We ran r2SCAN molecular dynamics on the recoil ejection of SiF3 from the surface of slab of Si0.5Ge0.5(100)-(2×1) with each dimer atom capped by a single H and HF subsequently added at an areal density of 4.9 nm⁻² (kick along the outward normal to the group SiF3 as a whole, which has 1 Si-Ge bond to the surface and whose Si lies 1.44 Å below the highest atom, 1.22 nm² cell at 0 K, one trajectory after a recoil of 4.797 eV, the departing fragment being the kicked atoms with any ligands that hung on them, less any that have broken away) (remark: may be off, as the trajectory didn't conserve energy well) and found that its μ of the departing fragment within its integration spheres at 16.3 fs is 0.00 Bohr magnetons, its μ of the departing fragment within its integration spheres at 31.3 fs is 0.00 Bohr magnetons, its μ of the departing fragment within its integration spheres at 49.3 fs is 0.00 Bohr magnetons, its μ of the departing fragment within its integration spheres at 68.8 fs is 0.00 Bohr magnetons, its μ of the departing fragment within its integration spheres at 92.8 fs is 0.00 Bohr magnetons and its μ of the departing fragment within its integration spheres at 124.3 fs is 0.00 Bohr magnetons. We ran r2SCAN molecular dynamics on the recoil ejection of HfBr from the surface of monoclinic-phase HfO2 (-111), bare, then loaded with HBr at 0.8 per square nanometre (HfBr (bridging ligands included) given a 22.89 eV kick normal to and out of the surface, 6 Hf-O and 2 Br-Hf bonds to the surface, Hf lying 2.03 Å below the top atom, 1.31 nm² lateral cell, 0 K, one MD run, desorbing fragment = kicked atoms with retained ligands, minus any fragments that broke loose) and found that its μ of the departing fragment within its integration spheres at 13.3 fs is 0.00 Bohr magnetons, its μ of the departing fragment within its integration spheres at 26.8 fs is 0.00 Bohr magnetons, its μ of the departing fragment within its integration spheres at 40.3 fs is 0.00 Bohr magnetons, its μ of the departing fragment within its integration spheres at 56.8 fs is 0.00 Bohr magnetons, its μ of the departing fragment within its integration spheres at 74.8 fs is 0.00 Bohr magnetons and its μ of the departing fragment within its integration spheres at 94.3 fs is 0.00 Bohr magnetons. When the recoil ejection of SiH from the surface of β-Si3N4 (0001) with surface densities of 6.0 Si–H and 6.0 NH per square nanometre (19.9 eV recoil of SiH as a whole along the outward surface normal, 3 Si-N bonds to the surface, Si 1.16 Å below the highest atom, 1.50 nm² cell, 0 K, single trajectory, departing fragment = kicked atoms plus any ligands still attached, minus any atoms that broke away) is calculated with r2SCAN molecular dynamics (remark: may be off, as the trajectory didn't conserve energy well), the μ of the departing fragment within its integration spheres at 4.74 fs is 0.00 Bohr magnetons, the μ of the departing fragment within its integration spheres at 9.6 fs is 0.00 Bohr magnetons, the μ of the departing fragment within its integration spheres at 15.49 fs is 0.22 Bohr magnetons, the μ of the departing fragment within its integration spheres at 23.19 fs is 0.33 Bohr magnetons, the μ of the departing fragment within its integration spheres at 34.41 fs is 0.09 Bohr magnetons and the μ of the departing fragment within its integration spheres at 196.7 fs is 0.00 Bohr magnetons.